First-principles data

At the r²SCAN level, AgZnGa (P3m1) shows a volume of 16.2 Å³/atom.